DFT results

With r2SCAN meta-GGA, we obtain for Fe2Co3Al in Cmmm a largest local moment of 3.02 Bohr magnetons, a volume magnetization μ_0M of 1.70 T, an abs((N_↑ − N_↓)/(N_↑ + N_↓)) at E_F of 97 % and a FM stabilisation energy against the most favourable competing order of 178 meV per magnetic atom. Calculations on the (11-1) surface of NaYI4 in P2/c with r2SCAN meta-GGA yield a surface energy γ of 0.14 J/m2. Calculations on Mg incorporated on the Bi sublattice in BiSb7Te12 in #12 with the study of a defect (r²SCAN+rVV10, against HSE06's band edges) yield a defect formation energy at mid-gap under the most favorable growth conditions of -0.23 eV. Calculations on the (100) surface of Mg2SnSe4 in Pnma with r²SCAN+rVV10 yield a surface energy γ of 0.44 J/m2. Calculations on the BaHfB2O6 (01-18) surface in #167 with r²SCAN+rVV10 yield a surface energy γ of 0.96 J/m2. Calculations on 2H-TaSe2 in P63/mmc with optB88-vdW yield a magnetic moment of 0.00 μ_B/atom. Calculations on Cu5Ba2Si4 in #12 with r2SCAN meta-GGA yield a calculated density of 5.42 g/cm3, an energy relative to competing phases of 56 meV per atom, an E_coh of 4.11 eV per atom and a total density of states (TDOS) at E_F of 0.31 per eV per atom. With the RPA on formation and cohesion (on r²SCAN's orbitals), we obtain for cubic antiperovskite Mg3AsN (remark: from grey As) a RPA energy of formation ΔE_f of -0.90 eV per atom. With a learned potential, harmonic, on a structure that the potential relaxed and DFT didn't, we obtain for Cr7Ca8SbF40 in #2 a lowest Γ-point optical phonon frequency from a machine-learned potential (negative if imaginary) of -108 cm-1, a highest Γ-point phonon frequency without LO-TO splitting (machine-learning potential) of 637 cm-1, a lowest vibrational wavenumber among modes that double the unit cell (machine-learned force field, negative when imaginary) of -113 cm-1, a wavenumber of the largest imaginary mode from a machine-learned force field (written as negative, 0 if absent) of -113 cm-1 and a maximum phonon frequency (machine-learning potential) of 675 cm-1. Calculations on Zr5CSb3 in #193 (spin-restricted) with r2SCAN meta-GGA yield a formation enthalpy of -0.88 eV per atom. Calculations on the stannite SnCdCu2S4 (001) surface with r2SCAN meta-GGA yield an ionisation energy of 5.14 eV. Calculations on RuMo2B2 in #58 with r2SCAN meta-GGA yield a volume of 11.0 Å^3/atom. With the study of a defect (r²SCAN, against HSE06's band edges), we obtain for Cu incorporated on the Mg sublattice in MgBi2O5 in #61 a defect formation energy at mid-gap under the most favorable growth conditions of 0.40 eV. Calculations on ZnSc2Se4 in Fd-3m with r2SCAN meta-GGA yield a magnetic moment of 0.00 μ_B/atom. With r²SCAN+rVV10, we obtain for a neutral Bi-site vacancy in Bi8Te3 in #166 (Bi-rich) a formation energy of 0.39 eV. With r2SCAN meta-GGA, we obtain for BiPd12Y3 in #123 a formation enthalpy of -0.72 eV per atom. Calculations on NiCaAs in #109 with r2SCAN meta-GGA yield a calculated density of 5.06 g/cm3, an energy relative to competing phases of 6 meV per atom, an E_coh of 4.10 eV per atom and a total density of states (TDOS) at E_F of 0.47 per eV per atom. Calculations on Sr3Si2As4 in #15 with an optimally tuned hybrid (PBE-based) yield a tuned SR EXX fraction of 29.2 % and a position variance ⟨r²⟩ − ⟨r⟩² of the tuning Wannier function of 3.52 Å². Calculations on NaIn(SeO4)2 in C2/m with HSE06 hybrid DFT yield a calculated VBM–CBM gap of 4.53 eV. With HSE06 hybrid DFT, we obtain for γ-BaAlF5 in P21 a calculated lowest direct bandgap of 9.79 eV. Calculations on AcGe2 in I41/amd with r2SCAN meta-GGA yield a lowest antisite pair formation energy of 5.70 eV. With r2SCAN meta-GGA, we obtain for Ti2ZrO6 in #12 a magnetic moment of 0.00 μ_B/atom. With HSE06 hybrid DFT, we obtain for Cd2GeO4 in #148 a calculated lowest direct bandgap of 2.90 eV and a calculated E_g (with SOC) of 2.83 eV. When Cd2GeO4 (amorphous) is measured, the optical gap is 3.4 eV. With r2SCAN meta-GGA, we obtain for the Pt5Mn3 (221) surface in #65 an E_ad (intact H2S, r2SCAN) of -0.49 eV. With r²SCAN+rVV10, we obtain for the α-La (10-11) surface a surface energy γ of 0.94 J/m2. With RPBE, we obtain for the (0001) surface of BaPd2Au3 in P6/mmm a RPBE-calculated adsorption energy E_ads for OH of -0.32 eV. Calculations on Cs8Cu16AuV7Se32 in P1 with r²SCAN+rVV10 yield a calculated density of 5.17 g/cm3, an energy relative to competing phases of 29 meV per atom and an E_coh of 3.85 eV per atom. With r2SCAN meta-GGA, we obtain for Sc3Ge4 in #63 an incompressibility of 91 GPa. With HSE06 hybrid DFT, we obtain for Y4O4S3 in #38 a calculated lowest direct bandgap of 3.07 eV and a calculated E_g (with SOC) of 3.07 eV. Calculations on Sb2Se2S in R-3m with the study of doping limits (r²SCAN+rVV10, against HSE06's band edges) yield an n-type doping limit below the conduction band minimum of 0.02 eV and a p-type Fermi-level pinning energy above the valence-band maximum of -0.42 eV. Calculations on an interstitial Cu atom in Mo2Ba3O9 in #167 with r²SCAN, against HSE06's band edges yield a donor transition level below the conduction band minimum of 0.55 eV, an acceptor ionization energy ΔE_A from the valence band edge of 3.66 eV and a deepest defect level measured from the nearest band edge of 1.34 eV. With r2SCAN meta-GGA, we obtain for the GaHf4N2 (10-13) surface in #194 an E_vac − E_F of 3.94 eV.